Calculated properties

r2SCAN meta-GGA predicts that Ti2ZrBa3O9 (No. 99) has a lattice parameter a of 4.080 Å, a unit-cell parameter c of 12.19 Å, a mass per unit volume of 6.077 g/cm³ and a mean nearest-neighbour distance of 2.159 Å. DFT (PBE) predicts that Sc2AlIn3N6 (P1) (at 5 GPa) has a volume of 14.1 Å³/atom. MACE-MPA-0 (machine-learned potential) predicts that NbRuO4 (No. 65) has a shear modulus (VRH average) of 58.83 GPa and a Young's modulus (Voigt–Reuss–Hill average) of 160.9 GPa. DFT (PBEsol) gives InGaO3 (R3c) a mh* (harmonic average over directions) of 1.512 m_e.